Calculated properties

r2SCAN+rVV10 run on CHKN4O in P21/c finished: energy of formation = -0.45 eV/atom
r2SCAN+U+rVV10 run on CsBiMn2Br8 in R32 finished: energy of formation = -1.16 eV/atom
r²SCAN run on LiSmSn2 in Cmcm finished: energy of formation = -0.60 eV/atom
r2SCAN+rVV10 run on Ba4N2ICl in R-3m finished: energy of formation = -1.49 eV/atom
r2SCAN+rVV10 run on RbK2Au3As2 in R-3m finished: energy of formation = -0.56 eV/atom
r2SCAN+rVV10 run on AgMgIn2Te4 in Fmm2 finished: energy of formation = -0.44 eV/atom
r²SCAN run on Ti9Zn2Al in P4/mmm finished: energy of formation = -0.17 eV/atom
r2SCAN+rVV10 run on Fr3Ag3As2 in R-3m finished: energy of formation = -0.39 eV/atom
r²SCAN run on MnPdAuZn in I-4m2 finished: energy of formation = -0.41 eV/atom
r²SCAN run on Sc2MoMn3 in C2/m finished: energy of formation = -0.03 eV/atom
r2SCAN+rVV10 run on In(SH)Se in Cmc21 finished: energy of formation = -0.50 eV/atom
r²SCAN run on LiAgTc2O8 in P-3m1 finished: energy of formation = -1.48 eV/atom
r2SCAN+rVV10 run on BaYAgTe3 in P21/m finished: energy of formation = -1.49 eV/atom
r²SCAN run on TaNb5Mo6 in Immm finished: energy of formation = -0.14 eV/atom
r²SCAN run on Rh2Pd13 in P-1 finished: energy of formation = 0.02 eV/atom
r2SCAN+U run on FeZrTaO6 in P42nm finished: energy of formation = -2.97 eV/atom
r²SCAN run on NiGe14Si17 in Pm finished: energy of formation = 0.05 eV/atom
r²SCAN run on HfCuGa in P-6m2 finished: energy of formation = -0.45 eV/atom
r2SCAN+U run on KNa2CeBr6 in R3 finished: energy of formation = -2.01 eV/atom
r2SCAN+rVV10 run on ordered K0.5Na0.5InBr3 in R3 finished: energy of formation = -1.27 eV/atom
r²SCAN run on CaIn2F8 in C2/m finished: energy of formation = -3.17 eV/atom
r2SCAN+U+rVV10 run on MnC5O5I in Cmcm finished: energy of formation = -0.65 eV/atom
r²SCAN run on Ag4In5 in C2/m finished: energy of formation = 0.01 eV/atom
r²SCAN run on Ta6InSb in Pm-3 finished: energy of formation = -0.05 eV/atom